First-principles data

We ran rVV10 on a two-dimensional crystal of CaSn2S5 [Pmmn] (1L) and found that its hole mass (harmonic mean over directions) is 0.657 m_e.
When CdAl4P4S [Cm] is calculated with r2SCAN+D4, the hole mass (harmonic mean over directions) is 0.433 m_e and the median energy of the optical transitions is 5.415 eV.
We ran TASK on Ca2MgPAs [Cmc21] and found that its hole mass (harmonic mean over directions) is 1.120 m_e.
When CaMg2CdTe2Se2 [I4/mmm] is calculated with HSE06, the hole mass (harmonic mean over directions) is 0.732 m_e.
When Sb4ScBi3Se6Te6 [Pm] is calculated with r2SCAN+D3(BJ), the hole mass (harmonic mean over directions) is 0.349 m_e and the energy of mixing from Sb2Sc2Se3Te3 and Sb2Bi2Se3Te3 in the R3m structure is 8.016 meV/atom.
When antimony sesquioxide (Sb2O3) [P21/c] is calculated with PBEsol, the hole mass (harmonic mean over directions) is 1.064 m_e.
When Pb2Ti4O9ClF [Cm] is calculated with LDA, the hole mass (harmonic mean over directions) is 3.314 m_e.
When Mg5STe3Se [Cm] is calculated with r²SCAN, the hole mass (harmonic mean over directions) is 0.623 m_e and the energy of mixing from Mg5SSe4 and Mg5STe4 in the Imm2 structure is 7.057 meV/atom.
We ran r2SCAN+rVV10 on yttrium indate (YInO3) [Pnma] and found that its hole mass (harmonic mean over directions) is 1.188 m_e.
When CsCdAs [P4/nmm] is calculated with r²SCAN, the hole mass (harmonic mean over directions) is 0.463 m_e.
When Cs2AgAs [Cmcm] is calculated with SCAN, the hole mass (harmonic mean over directions) is 1.256 m_e.
We ran vdW-DF-C09 on a two-dimensional crystal of indium(II) sulfide (InS) and found that its hole mass (harmonic mean over directions) is 4.359 m_e.
We ran GLLB-SC on ordered Mg0.5Hg0.5Te [Pmn21] and found that its hole mass (harmonic mean over directions) is 0.458 m_e.
When Be2MgZnGe4N8 [Pm] is calculated with PBEsol, the hole mass (harmonic mean over directions) is 0.902 m_e and the energy of mixing from BeZnGe2N4 and BeMgGe2N4 in the Ama2 structure is 0.336 meV/atom.
When MgTl2SiTe3Se [Cm] is calculated with r²SCAN, the hole mass (harmonic mean over directions) is 0.554 m_e, the shear modulus (Hill average) is 12.04 GPa, the Young's modulus (Hill average) is 30.47 GPa, the energy of mixing from MgTl2SiTe4 and MgTl2SiSe4 in the I-42m structure is 4.361 meV/atom, the Poisson's ratio (Hill average) is 0.265 and the longitudinal speed of sound in a polycrystal is 2.485 km/s.
We ran PBEsol on hafnium germanate (HfGeO4) [I41/amd] and found that its hole mass (harmonic mean over directions) is 2.315 m_e, its shear modulus (Hill average) is 91.61 GPa, its Young's modulus (Hill average) is 240.9 GPa, its elastic constant C11 is 384.9 GPa, its elastic constant C12 is 83.34 GPa and its elastic constant C13 is 143.9 GPa.